Task: estimate the SevenNet-0 (machine-learned potential) result for RbCrSe2 (P-3m1).
Answer: formation energy per atom -0.81 eV per atom

Task: estimate the r²SCAN result for Sc4AsTe4 (C2/m).
Answer: formation energy per atom -1.49 eV per atom

Task: estimate the r²SCAN result for Y4Zr4BiSb3 (Amm2).
Answer: formation energy per atom -0.89 eV per atom

Q: What does MACE-MPA-0 (machine-learned potential) give for Ca3Bi3As2PSeS2 (P1)?
A: The formation energy per atom is -0.86 eV per atom.

Q: What does MS2 give for Ge3C2 (Imm2) (remark: doubtful: it includes the strain energy of another functional's geometry)?
A: The formation energy per atom is 0.52 eV per atom.

Q: What does GGA-PBEsol give for InGa2AlSe6 (C2/c)?
A: The formation energy per atom is -0.55 eV per atom.

Q: What does mBEEF give for Mg2TiAu3 (P4/mmm) (remark: doubtful: it includes the strain energy of another functional's geometry)?
A: The formation energy per atom is -0.68 eV per atom.

Task: estimate the r²SCAN result for LuCu6O8 (Fm-3m).
Answer: formation energy per atom -1.23 eV per atom